Crystal & Theory & Remark & E$_{a}$ from the adsorbed reactant [eV] \\
\hline
surface reaction CH$_{3}$CH$_{2}$O_ads → CH$_{3}$CHO_ads + H_ads on single-crystal Mo(110) & rev-vdW-DF2 & this method missed its lab check & 0.80 \\
the reaction BN* → B* + N* on Ru(10-15) & rev-vdW-DF2 & this method missed its lab check & 1.50 \\